Computed values

amorphous Mg36Si32Al22Ti10 oxide by r2SCAN (remark: a learned potential made the glass) -> formation energy E_f -2.992 eV per atom
Si₀.₉₃Sr₀.₀₇O₀.₄₈N₀.₉₇ glass by r²SCAN+rVV10 (remark: a learned potential made the glass) -> electronic contribution to the dielectric constant 3.52, ε_static 7.81